{"formula": "hexagonal La2O3", "case": "Y replacing La adjacent to the O self-interstitial, ground-state configuration in each charge state", "xc": "HSE06", "remark": "not checked against measurements", "P_min (q = +2, EF at VBM), lowest principal value of the elastic dipole tensor Pij (P > 0 for expansion) [eV]": 10.9, "intermediate principal value of the elastic dipole tensor (positive = expansive) for charge state +2, Fermi level at the VBM [eV]": 12.0, "P_max(q = +2, EF = E_VBM), largest eigenvalue of the elastic dipole tensor (positive = expansion) [eV]": 14.1}
{"formula": "polar orthorhombic HfO2", "sg": "Pca21", "case": "Si replacing Hf adjacent to Ti replacing Hf, charge -3, spin 3/2, about C1 symmetry, nucleus: O with 1 Si at 1.67 Å, 1 Hf at 2.11 Å and 1 Ti at 2.20 Å, 2.2 Å from the atom with the most spin", "xc": "r²SCAN on HSE06 geometries", "remark": "a state with opposed spins is lower; the ground state is unsure; the electron may be partly the host's own", "Voronoi spin population of the atom [electrons]": 0.085}
{"formula": "HfZrO4", "sg": "Pc", "case": "Y on Hf's site next to Y on Zr's site, polar orthorhombic phase, Hf and Zr in alternate (001) planes, charge -1, spin 1/2, about C1 symmetry", "xc": "PBEsol on HSE06 geometries", "remark": "this charge is never the stable one", "N↑ − N↓ summed over all Hf atoms [electrons]": -0.02, "N↑ − N↓ summed over all O atoms [electrons]": 1.03, "N↑ − N↓ summed over all Y atoms [electrons]": 0.00, "N↑ − N↓ summed over all Zr atoms [electrons]": -0.01}
{"formula": "Ta2C", "sg": "P-3m1", "case": "N trapped at a vacancy of Ta, N next to 5 Ta and 1 C, host C displaced off the lattice sites", "xc": "PBEsol on rescaled r²SCAN geometries", "remark": "not checked against measurements", "binding energy of interstitial nitrogen to the vacancy excluding ZPE (positive for attraction) [eV]": 1.15, "vacancy trap binding energy for the nitrogen interstitial (attraction positive, r2SCAN ZPVE included) [eV]": 1.15}
{"formula": "(111)B-oriented GaAs with a clean 2×2 surface", "case": "reaction PH2C(CH3)3(g) → PHC(CH3)3* + H* (dissociative adsorption) at two atoms of one trimer (bare As and bare As), A = 1.66 nm² per surface cell", "xc": "HSE06-D3(BJ)//r²SCAN+rVV10", "remark": "not checked against measurements", "adsorption energy before reaction (negative if bound) [eV]": -0.62, "ΔE_rxn from the separated reactants to the product [eV]": -0.25}
{"formula": "amorphous InGaZnO_x (In/Ga/Zn molar ratio 4/1/1)", "case": "O atom (neighbours Ga at 1.89 Å (which has 4 O), Ga at 1.89 Å (4 O), In at 2.27 Å (5 O), In at 2.28 Å (6 O); 2.49 Å from the defect) at an O vacancy (charge +2; the missing O was bonded to 3 In and 1 Ga; nearest metals Ga at 2.3 Å, In at 2.6 Å, In at 2.6 Å, In at 2.6 Å and Zn at 2.7 Å)", "xc": "r²SCAN with a full core hole", "remark": "such values missed their lab check; a learned potential made the glass", "oxygen K-edge absorption threshold shift ΔE relative to the same atom in the absence of the defect [eV]": -0.37, "shift of the intensity-weighted mean energy of the O K-edge absorption vs. the same atom with the defect absent [eV]": -0.19}
{"formula": "V(CH3COCHCOCH3)3 in solid form", "case": "molecular crystal, space group P21/c", "xc": "rev-vdW-DF2", "mass density [g cm⁻³]": 1.424, "lattice parameter along the unique axis [Å]": 13.332}
{"formula": "cuprite (Cu2O)", "case": "Rh replacing Cu", "xc": "r²SCAN", "remark": "this charge state isn't settled", "shortest Rh–O separation, defect charge 0 [Å]": 2.06, "off-center displacement of Rh (charge state 0) [Å]": 0.00}
{"formula": "β-Si3N4", "case": "Rh replacing Si, charge 0, spin 1/2, about Cs symmetry, nucleus: Rh with 4 N at 1.84 to 2.00 Å, part of the defect and with the most spin", "xc": "PBEsol on HSE06 geometries", "remark": "transition-metal guests' couplings missed their lab check; the orbital term is left out, and may be large", "¹⁰³Rh isotropic hyperfine parameter a [MHz]": 17.9, "anisotropic ¹⁰³Rh hyperfine constant b (A∥ = a + 2b) [MHz]": 14.1}
{"formula": "(101)-oriented alpha-cristobalite SiO2 with 4.9 Q3 Si-OH surface sites per nm²", "case": "band of the O-H stretch of OH bonded to Hf (the 2nd highest in wavenumber of 3 such; one mode per cell) at the reacting site before the step Hf-O-H* + GaMe3 → Hf-O-GaMe2* + CH4 (earlier: HfCl4 binds at O-H and loses Cl as HCl, then H2O replaces the grafted group's Cl with OH, releasing HCl (three times)), in-plane cell area of 1.6 nm²", "xc": "r²SCAN+rVV10", "average length of the stretching bonds [Å]": 0.959, "longitudinal interatomic force constant (Cartesian IFC) of the bond [eV/Å²]": 51.2}
{"formula": "the gas-phase ligand exchange W((CH3)3CN)2(N(CH3)2)2 + AlH3 → WH((CH3)3CN)2(N(CH3)2) + AlH2(N(CH3)2)", "xc": "ωB97M-V//ωB97X-D3(BJ)", "remark": "not checked against measurements", "enthalpy change of the reaction at 298 K [kJ/mol]": -39.4, "reaction Gibbs energy ΔrG at 100 °C and 1 bar [kJ/mol]": -47.2, "reaction Gibbs energy ΔrG at 200 °C and 1 bar [kJ/mol]": -50.4, "reaction Gibbs energy ΔrG at 300 °C and 1 bar [kJ/mol]": -53.7, "reaction Gibbs energy ΔrG at 400 °C and 1 bar [kJ/mol]": -57.2}
{"formula": "reactant complex of the gas-phase protolysis Ta((CH3)3CN)(N(CH3)2)3 + (CH3)3CNH2 → Ta((CH3)3CNH)((CH3)3CN)(N(CH3)2)2 + HN(CH3)2", "case": "spin-zero state", "xc": "ωB97X-D3(BJ)", "H–N separation for the bond created by the reaction [Å]": 2.71, "Mayer bond order of the H–N bond formed in the reaction": 0.00}